Within rev-vdW-DF2, the band of the bend of OH bonded to Hf and Si (mixed with the Si-O stretch of OH bonded to Si; bend of OH bonded to Si; the higher in wavenumber of 2 such; 2 modes per cell) at the reacting site before the step Hf-O-H* + ZnEt2 → Hf-O-ZnEt* + C2H6 (earlier: HfCl4 binds at O-H and loses Cl as HCl, then H2O replaces the grafted group's Cl with OH, releasing HCl (three times)) on α-cristobalite SiO₂(101) surface with 4.9 single silanol groups per nm² (A_cell = 1.6 nm²) (remark: such values missed their lab check in r2SCAN+rVV10) is found to have a harmonic wavenumber (intensity-weighted mean) of 980 cm-1.